First-principles data

BaIr3As2 in P6/mmm | DFT (r2SCAN) | energy of formation -0.4 eV per atom
CaYB8 in No. 65 | DFT-PBE | density 3.48 g/cm³ | energy above competing phases 2 meV/atom | cohesive energy 6.10 eV/atom | states at Fermi level 0.14 per eV per atom
high cristobalite (SiO2) | r2SCAN0 | net moment 0.0 μB per atom
NaBeAs in No. 194 | HSE06, on the structure from r2SCAN+rVV10, of the electrons alone, at long wavelengths | refractive index in HSE06 2.665 | birefringence in HSE06 0.388
ScNbSb in No. 139 | DFT (r2SCAN) | bulk modulus 111 GPa
RbPt4Sb2 in No. 63 | r2SCAN+rVV10 | volume 23 Å³ per atom
AuSe2Cl in No. 63 | optB86b-vdW | energy of formation -0.2 eV per atom
KTcF6 in No. 166 | DFT (r2SCAN) | volume 15 Å³ per atom